{"formula": "A15 Zr3Au", "sg": "Pm-3n", "xc": "rMS-RPBEl", "E_form [eV/atom]": -0.43}
{"formula": "Li4Sr3SnGeN6", "sg": "Cm", "xc": "DFT-r2SCAN", "lowest optical phonon frequency at Γ (imaginary shown as negative) [cm-1]": 48.08, "ε∞ (isotropic average)": 5.207, "directionally averaged long-wavelength refractive index": 2.282}
{"formula": "Ca2FeO3", "sg": "#71", "case": "on the lattice of Sr2FeO3", "xc": "DFT-r2SCAN", "remark": "doubtful", "lowest optical phonon frequency at Γ (imaginary shown as negative) [cm-1]": -107.6}
{"formula": "AlGa3Mn2Ti2", "sg": "#107", "xc": "DFT-PBEsol", "volume per atom [A^3/atom]": 14.0}
{"formula": "Ba2BrH3", "sg": "#164", "case": "+4.5% shear strain between [11-20] and [1-100]", "xc": "DFT (LDA)", "calculated energy band gap [eV]": 2.09}
{"formula": "Y2NiPtC", "sg": "P4/mmm", "xc": "DFT-HSE06", "K0 [GPa]": 126}
{"formula": "rock-salt ZrN", "sg": "Fm-3m", "case": "-0.8% biaxial strain in the (111) plane", "xc": "AM05", "density of electronic states g(E) within roughly 0.2 eV on either side of the Fermi level [states/eV per atom]": 0.320, "Fermi velocity averaged over the Fermi surface [10⁵ m/s]": 10.36, "total energy per atom referenced to zero strain [meV/atom]": 2.014, "average in-plane normal stress (+ tensile, − compressive) [GPa]": -3.436}
{"formula": "AlAuS4Sn", "sg": "#82", "case": "on the lattice of AgAlSnS4", "xc": "DFT-r2SCAN", "calculated energy band gap [eV]": 1.26}